First-principles data

Task: estimate the r2SCAN+rVV10 result for a film of Hf5Si3(10-11) on AgGaTe2(101).
Answer: shortest interatomic distance across the interface 2.42 Å and interfacial dipole shift -0.701 eV